Q: What does r2SCAN+rVV10 give for vysotskite (palladium monosulfide) (P4₂/m)?
A: The net moment is 0.00 μB per atom.

Task: estimate the DFT (r2SCAN) result for L10 PtZn.
Answer: net moment 0.00 μB per atom